Sr₄AuZn₃ [Pmm2, #25]
functional: r²SCAN
lattice parameter a: 4.562 Å
lattice parameter b: 4.614 Å
lattice parameter c: 11.73 Å

ordered Zr₂.₅Ti₂.₅Ge₃ [Amm2, #38]
functional: r²SCAN
lattice parameter a: 5.361 Å
lattice parameter b: 13.46 Å
lattice parameter c: 7.890 Å

BaZrO₃ [I4/mcm, #140], Ta on the Zr site (Ta_{Zr}), 1-in-8 replacement
functional: r²SCAN
lattice parameter a: 5.925 Å
lattice parameter c: 8.391 Å
average distance from the impurity site to the 6 nearest atoms: 2.021 Å
relative change in volume per atom: -0.927 %

Y₅Co₂Pt [Fmmm, #69], Ni on the Co site (Ni_{Co}), 1-in-8 replacement
functional: GGA-PBEsol
lattice parameter a: 9.948 Å
lattice parameter b: 10.12 Å
lattice parameter c: 14.02 Å
average nearest-neighbor distance at the doped site: 2.317 Å
relative change in volume per atom: 0.091 %

zincblende Si₀.₅Ge₀.₅, Se on the Ge site (Se_{Ge}), 1-in-27 replacement
functional: r²SCAN
lattice parameter a: 5.552 Å
average distance from the impurity site to the 4 nearest atoms: 2.548 Å
relative change in volume per atom: 0.390 %

Ti₂CuSn [P4/mmm, #123]
functional: r²SCAN
lattice parameter a: 3.972 Å
lattice parameter c: 4.165 Å

antifluorite Na2Se [Fm-3m], P substituting for Se, 1 in 8
functional: r²SCAN
lattice parameter a: 6.771 Å
average distance from the impurity site to the 8 nearest atoms: 2.931 Å
relative change in volume per atom: 0.203 %

SrAuAs [P6₃/mmc, #194], S on the As site (S_{As}), 1-in-8 replacement
functional: r²SCAN
lattice parameter a: 4.517 Å
lattice parameter c: 8.410 Å
average distance from the impurity site to the 3 nearest atoms: 2.778 Å
relative change in volume per atom: -0.085 %